Simulation summary

r²SCAN with half a core hole predicts that an O atom (neighbours Ga at 1.88 Å (which has 4 O), Zn at 2.04 Å (4 O), In at 2.11 Å (5 O), Zn at 2.37 Å (4 O); 2.05 Å from the defect) at an O vacancy (charge +2; the missing O was bonded to 2 In and 2 Zn; nearest metals Zn at 2.1 Å, In at 2.3 Å, In at 2.4 Å, Zn at 2.6 Å and Ga at 3.2 Å) in InGaZnO₄ in the amorphous phase (1 eV line broadening, absolute energy scale set by the measured peak of ZnO) (remark: such values missed their lab check; a learned potential made the glass) has an onset of the O K-edge absorption (where the cross-section reaches 0.25 Mb) of 531.82 eV, a centroid of the O K-edge absorption (over 528 to 548 eV) of 538.58 eV, a peak energy of the O K-edge absorption (1st of 3 peaks) of 534.4 eV, a peak energy of the O K-edge absorption (2nd of 3 peaks) of 537.9 eV and a peak energy of the O K-edge absorption (3rd of 3 peaks) of 540.4 eV.

LAK with a full core hole on r²SCAN geometries gives an O atom (neighbours Zn at 1.97 Å (which has 4 O), Zn at 1.97 Å (4 O), In at 2.08 Å (5 O), Zn at 2.19 Å (5 O)) in a-InGaZnO (In:Ga:Zn = 5:1:6) (pristine structure from quench run 2, 1 eV line broadening, absolute energy scale set by the measured peak of ZnO) (remark: such values missed their lab check; a learned potential made the glass) an onset of the O K-edge absorption (where the cross-section reaches 0.25 Mb) of 531.51 eV, a centroid of the O K-edge absorption (over 528 to 548 eV) of 538.47 eV, a peak energy of the O K-edge absorption (1st of 4 peaks) of 532.9 eV, a peak energy of the O K-edge absorption (2nd of 4 peaks) of 537.4 eV, a peak energy of the O K-edge absorption (3rd of 4 peaks) of 542.1 eV and a peak energy of the O K-edge absorption (4th of 4 peaks) of 546.0 eV.

r²SCAN with half a core hole predicts that an O atom (neighbours Ga at 1.82 Å (which has 4 O), Ga at 1.83 Å (4 O), Zn at 2.06 Å (4 O); 3.9 Å from the defect) at an O vacancy (charge 0; the missing O was bonded to 1 In, 1 Ga and 1 Zn; nearest metals Zn at 1.7 Å, In at 2.0 Å, Ga at 2.6 Å, Zn at 3.2 Å and Ga at 3.6 Å) in a-InGaZnO (In:Ga:Zn = 1:3:2) (1 eV line broadening, absolute energy scale set by the measured peak of ZnO) (remark: such values missed their lab check; a learned potential made the glass) has an onset of the O K-edge absorption (where the cross-section reaches 0.25 Mb) of 532.70 eV, a centroid of the O K-edge absorption (over 528 to 548 eV) of 539.12 eV, a peak energy of the O K-edge absorption (1st of 3 peaks) of 534.7 eV, a peak energy of the O K-edge absorption (2nd of 3 peaks) of 537.6 eV and a peak energy of the O K-edge absorption (3rd of 3 peaks) of 541.0 eV.

r²SCAN with half a core hole predicts that an O atom (neighbours Zn at 1.98 Å (which has 4 O), Zn at 2.03 Å (4 O), In at 2.18 Å (6 O), In at 2.23 Å (6 O)) in a-InGaZnO (In:Ga:Zn = 2:1:2) (pristine structure from quench run 2, 1 eV line broadening, absolute energy scale set by the measured peak of ZnO) (remark: such values missed their lab check; a learned potential made the glass) has an onset of the O K-edge absorption (where the cross-section reaches 0.25 Mb) of 531.65 eV, a centroid of the O K-edge absorption (over 528 to 548 eV) of 538.59 eV, a peak energy of the O K-edge absorption (1st of 2 peaks) of 534.0 eV and a peak energy of the O K-edge absorption (2nd of 2 peaks) of 537.2 eV.

r²SCAN with half a core hole predicts that an O atom (neighbours Ga at 1.82 Å (which has 4 O), Zn at 1.92 Å (4 O), In at 2.19 Å (6 O)) in a-InGaZnO (In:Ga:Zn = 1:1:4) (pristine structure from quench run 2, 1 eV line broadening, absolute energy scale set by the measured peak of ZnO) (remark: such values missed their lab check; a learned potential made the glass) has an onset of the O K-edge absorption (where the cross-section reaches 0.25 Mb) of 531.81 eV, a centroid of the O K-edge absorption (over 528 to 548 eV) of 538.59 eV, a peak energy of the O K-edge absorption (1st of 3 peaks) of 534.4 eV, a peak energy of the O K-edge absorption (2nd of 3 peaks) of 536.6 eV and a peak energy of the O K-edge absorption (3rd of 3 peaks) of 538.6 eV.

r²SCAN with a full core hole gives an O atom (neighbours Zn at 1.90 Å (which has 3 O), Zn at 1.96 Å (4 O), Zn at 1.97 Å (4 O), Zn at 2.00 Å (4 O); 2.68 Å from the defect) at an O vacancy (charge +2; the missing O was bonded to 1 In and 2 Zn; nearest metals In at 2.1 Å, Zn at 2.3 Å, Zn at 3.0 Å, Ga at 3.3 Å and Zn at 3.4 Å) in a-InGaZnO (In:Ga:Zn = 1:3:6) (1 eV line broadening, absolute energy scale set by the measured peak of ZnO) (remark: such values missed their lab check; a learned potential made the glass) an onset of the O K-edge absorption (where the cross-section reaches 0.25 Mb) of 532.29 eV, a centroid of the O K-edge absorption (over 528 to 548 eV) of 538.73 eV, a peak energy of the O K-edge absorption (1st of 3 peaks) of 534.6 eV, a peak energy of the O K-edge absorption (2nd of 3 peaks) of 536.4 eV and a peak energy of the O K-edge absorption (3rd of 3 peaks) of 547.2 eV.

r²SCAN with half a core hole predicts that an O atom (neighbours Zn at 1.84 Å (which has 3 O), Zn at 1.92 Å (4 O), Zn at 2.01 Å (4 O), Zn at 2.12 Å (5 O); 2.83 Å from the defect) at an O vacancy (charge +2; the missing O was bonded to 2 In and 1 Zn; nearest metals In at 2.3 Å, Zn at 2.3 Å, In at 2.7 Å, Zn at 2.8 Å and Zn at 2.9 Å) in amorphous InZnO_x (In/Zn = 1/3) (1 eV line broadening, absolute energy scale set by the measured peak of ZnO) (remark: such values missed their lab check; a learned potential made the glass) has an onset of the O K-edge absorption (where the cross-section reaches 0.25 Mb) of 531.51 eV, a centroid of the O K-edge absorption (over 528 to 548 eV) of 538.95 eV, a peak energy of the O K-edge absorption (1st of 2 peaks) of 534.7 eV and a peak energy of the O K-edge absorption (2nd of 2 peaks) of 537.2 eV.

r²SCAN with half a core hole predicts that an O atom (neighbours In at 2.11 Å (which has 5 O), In at 2.14 Å (6 O), In at 2.18 Å (6 O), In at 2.31 Å (4 O); 2.59 Å from the defect) at an O vacancy (charge 0; the missing O was bonded to 4 In; nearest metals In at 1.9 Å, In at 2.0 Å, In at 2.6 Å, In at 2.6 Å and In at 3.6 Å) in a-InGaZnO (In:Ga:Zn = 3:1:1) (1 eV line broadening, absolute energy scale set by the measured peak of ZnO) (remark: such values missed their lab check; a learned potential made the glass) has an onset of the O K-edge absorption (where the cross-section reaches 0.25 Mb) of 531.26 eV, a centroid of the O K-edge absorption (over 528 to 548 eV) of 538.43 eV, a peak energy of the O K-edge absorption (1st of 4 peaks) of 533.9 eV, a peak energy of the O K-edge absorption (2nd of 4 peaks) of 536.5 eV, a peak energy of the O K-edge absorption (3rd of 4 peaks) of 539.0 eV and a peak energy of the O K-edge absorption (4th of 4 peaks) of 540.8 eV.

LAK with a full core hole on r²SCAN geometries gives the mean spectrum of 8 random O atoms in amorphous In-Ga-Zn oxide (In:Ga:Zn = 1:1:2) (defect-free, quenched sample 1, 1 eV broadening, energy scale calibrated to ZnO's measured peak) (remark: such values missed their lab check; a learned potential made the glass) an onset of the O K-edge absorption (where the cross-section reaches 0.25 Mb) of 531.88 eV, a centroid of the O K-edge absorption (over 528 to 548 eV) of 538.55 eV and a peak energy of the O K-edge absorption (the only peak) of 534.4 eV.

r²SCAN with half a core hole predicts that an O atom (neighbours In at 2.01 Å (which has 5 O), In at 2.06 Å (5 O), In at 2.12 Å (6 O); 2.94 Å from the defect) at an O vacancy (charge +2; the missing O was bonded to 4 In; nearest metals In at 2.5 Å, In at 2.6 Å, In at 2.6 Å, In at 2.8 Å and In at 3.3 Å) in In₂O₃ in the amorphous phase (1 eV line broadening, absolute energy scale set by the measured peak of ZnO) (remark: such values missed their lab check; a learned potential made the glass) has an onset of the O K-edge absorption (where the cross-section reaches 0.25 Mb) of 531.40 eV, a centroid of the O K-edge absorption (over 528 to 548 eV) of 538.63 eV, a peak energy of the O K-edge absorption (1st of 4 peaks) of 533.7 eV, a peak energy of the O K-edge absorption (2nd of 4 peaks) of 537.3 eV, a peak energy of the O K-edge absorption (3rd of 4 peaks) of 539.5 eV and a peak energy of the O K-edge absorption (4th of 4 peaks) of 547.3 eV.

r²SCAN with half a core hole gives an O atom (of a hydroxyl; neighbours In at 2.09 Å (which has 6 O), In at 2.15 Å (6 O); H at 1.002 Å; 1.0 Å from the defect) at interstitial H (charge +1; as a hydroxyl; nearest metals In at 2.5 Å, In at 2.5 Å, In at 3.0 Å, In at 3.0 Å and In at 3.0 Å) in a-InGaZnO (In:Ga:Zn = 5:1:3) (1 eV line broadening, absolute energy scale set by the measured peak of ZnO) (remark: such values missed their lab check; a learned potential made the glass) an onset of the O K-edge absorption (where the cross-section reaches 0.25 Mb) of 532.80 eV, a centroid of the O K-edge absorption (over 528 to 548 eV) of 539.82 eV, a peak energy of the O K-edge absorption (1st of 2 peaks) of 534.8 eV and a peak energy of the O K-edge absorption (2nd of 2 peaks) of 540.8 eV.

r²SCAN with a full core hole predicts that an O atom (neighbours Zn at 2.02 Å (which has 5 O), In at 2.12 Å (5 O), In at 2.19 Å (6 O), In at 2.23 Å (6 O); 2.54 Å from the defect) at an O vacancy (charge 0; the missing O was bonded to 4 In; nearest metals In at 1.7 Å, In at 2.3 Å, In at 2.6 Å, In at 2.7 Å and Ga at 3.4 Å) in a-InGaZnO (In:Ga:Zn = 10:1:1) (1 eV line broadening, absolute energy scale set by the measured peak of ZnO) (remark: such values missed their lab check; a learned potential made the glass; it may ionize in a larger cell) has an onset of the O K-edge absorption (where the cross-section reaches 0.25 Mb) of 531.36 eV, a centroid of the O K-edge absorption (over 528 to 548 eV) of 538.43 eV, a peak energy of the O K-edge absorption (1st of 4 peaks) of 532.6 eV, a peak energy of the O K-edge absorption (2nd of 4 peaks) of 534.7 eV, a peak energy of the O K-edge absorption (3rd of 4 peaks) of 539.6 eV and a peak energy of the O K-edge absorption (4th of 4 peaks) of 544.2 eV.

r²SCAN with half a core hole gives an O atom (neighbours Zn at 2.04 Å (which has 4 O), Zn at 2.07 Å (4 O), In at 2.15 Å (5 O), In at 2.21 Å (6 O); 2.74 Å from the defect) at an O vacancy (charge 0; the missing O was bonded to 2 In and 2 Zn; nearest metals Zn at 1.6 Å, In at 2.0 Å, Zn at 2.1 Å, In at 2.3 Å and Zn at 3.4 Å) in amorphous InZnO_x (In/Zn = 1/1) (1 eV line broadening, absolute energy scale set by the measured peak of ZnO) (remark: such values missed their lab check; a learned potential made the glass; it may ionize in a larger cell) an onset of the O K-edge absorption (where the cross-section reaches 0.25 Mb) of 530.96 eV, a centroid of the O K-edge absorption (over 528 to 548 eV) of 538.31 eV, a peak energy of the O K-edge absorption (1st of 2 peaks) of 533.0 eV and a peak energy of the O K-edge absorption (2nd of 2 peaks) of 537.4 eV.

r²SCAN with a full core hole gives an O atom (neighbours Ga at 1.84 Å (which has 4 O), Zn at 1.87 Å (4 O), In at 2.15 Å (5 O)) in a-InGaZnO (In:Ga:Zn = 4:1:1) (pristine structure from quench run 4, 1 eV line broadening, absolute energy scale set by the measured peak of ZnO) (remark: such values missed their lab check; a learned potential made the glass) an onset of the O K-edge absorption (where the cross-section reaches 0.25 Mb) of 532.05 eV, a centroid of the O K-edge absorption (over 528 to 548 eV) of 538.74 eV, a peak energy of the O K-edge absorption (1st of 3 peaks) of 533.3 eV, a peak energy of the O K-edge absorption (2nd of 3 peaks) of 535.0 eV and a peak energy of the O K-edge absorption (3rd of 3 peaks) of 547.2 eV.

r²SCAN with a full core hole predicts that an O atom (neighbours Zn at 1.86 Å (which has 3 O), In at 2.17 Å (5 O), In at 2.21 Å (5 O), Zn at 2.35 Å (5 O)) in a-InGaZnO (In:Ga:Zn = 3:1:2) (pristine structure from quench run 3, 1 eV line broadening, absolute energy scale set by the measured peak of ZnO) (remark: such values missed their lab check; a learned potential made the glass) has an onset of the O K-edge absorption (where the cross-section reaches 0.25 Mb) of 531.53 eV, a centroid of the O K-edge absorption (over 528 to 548 eV) of 538.26 eV, a peak energy of the O K-edge absorption (1st of 3 peaks) of 533.4 eV, a peak energy of the O K-edge absorption (2nd of 3 peaks) of 536.7 eV and a peak energy of the O K-edge absorption (3rd of 3 peaks) of 538.3 eV.

r²SCAN with half a core hole predicts that an O atom (neighbours Ga at 1.85 Å (which has 4 O), Ga at 1.85 Å (4 O), Ga at 1.93 Å (5 O)) in Ga₂O₃ in the amorphous phase (pristine structure from quench run 3, 1 eV line broadening, absolute energy scale set by the measured peak of ZnO) (remark: such values missed their lab check; a learned potential made the glass) has an onset of the O K-edge absorption (where the cross-section reaches 0.25 Mb) of 533.44 eV, a centroid of the O K-edge absorption (over 528 to 548 eV) of 539.57 eV, a peak energy of the O K-edge absorption (1st of 4 peaks) of 535.0 eV, a peak energy of the O K-edge absorption (2nd of 4 peaks) of 538.7 eV, a peak energy of the O K-edge absorption (3rd of 4 peaks) of 539.9 eV and a peak energy of the O K-edge absorption (4th of 4 peaks) of 543.2 eV.

r²SCAN with half a core hole predicts that an O atom (neighbours In at 2.01 Å (which has 4 O), In at 2.09 Å (5 O), In at 2.12 Å (5 O)) in a-InGaZnO (In:Ga:Zn = 2:1:1) (pristine structure from quench run 1, 1 eV line broadening, absolute energy scale set by the measured peak of ZnO) (remark: such values missed their lab check; a learned potential made the glass) has an onset of the O K-edge absorption (where the cross-section reaches 0.25 Mb) of 531.11 eV, a centroid of the O K-edge absorption (over 528 to 548 eV) of 538.38 eV, a peak energy of the O K-edge absorption (1st of 3 peaks) of 532.6 eV, a peak energy of the O K-edge absorption (2nd of 3 peaks) of 535.8 eV and a peak energy of the O K-edge absorption (3rd of 3 peaks) of 537.9 eV.